Computed values

At the mBEEF level, a lead substitutional on bismuth (6-fold site) in MnBi2Te4 [No. 2] (1 out of 8) (remark: not the ground state) shows a net spin moment of the cell of 19 μB and a largest spin moment on one atom of 4.280 μB.

At the r²SCAN+SOC level, a neutral silicon vacancy defect (site 5 of 5) in Ge6Si5C3 [No. 8] (relative to the pure elements, supercell of 28 atoms) (remark: doubtful: it includes the strain energy of another functional's geometry) shows a formation energy of 1.96 eV.

At the HSE06 level, a titanium substitutional on tungsten (site 3 of 5) in ordered WGe0.2Si1.8 [No. 107] (x_Ti = 20%) shows a density of states within about 0.4 eV of the Fermi level of 0.161 states/eV per atom.

According to PBEsol, a (110) slab of CrMn2C [No. 63] (film thickness 5.1 Å) (remark: doubtful) has a surface energy of 3.96 J/m².

According to PBEsol, a scandium substitutional on titanium (next to 2 Co, 4 Cu and 8 Ti) in Ti2CoCu [No. 99] (1 out of 16) has a density of states within about 0.4 eV of the Fermi level of 1.107 states/eV per atom, a spin polarisation near the Fermi level of -14.22 %, a net spin moment of the cell of 5.301 μB and a largest spin moment on one atom of 0.699 μB.

At the HSE06 level, a (001) slab of Gd2CoAl4Ge2 [No. 139] (film thickness 9.7 Å) shows a net magnetic moment of 1.63 μB per atom.

According to HSE06, a (100) slab of Y4Ru3Ni [No. 139] (film thickness 11.9 Å) has a computed band gap of 0.00 eV.

According to r²SCAN, neutral antisite vanadium on the titanium sublattice (site 2 of 2) in Ti3V2C5 [No. 12] (relative to the pure elements, supercell of 30 atoms) has a formation energy of 0.95 eV.